DFT results

Formula; Symmetry; System; Theory; Remark; r2SCAN+U phonon thermal conductivity in the b direction at 600 K from the Boltzmann transport equation with one element's atomic mass changed [W/(m·K)]; κph ∥ c (600 K, phonon BTE, r2SCAN+U, mass of one atomic species changed) [W/(m·K)]
SrV4O9; P4/n; temperature: 600, mass of: Sr, mass: 300.0; Boltzmann equation in r2SCAN+U, with Sr's mass set to 300; without scattering by spins; 3.34; 1.47